yttrium interstitial in amorphous hydrogenated silicon, 10 at.% hydrogen, q = +1 e, averaged over the simulation cells by r²SCAN (remark: not checked against measurements; a learned potential made the glass; a saddle is unconfirmed; the glass settles at the lowest site, which raises the barrier) => overall barrier to travel 10 Å from the most stable position 2.24 eV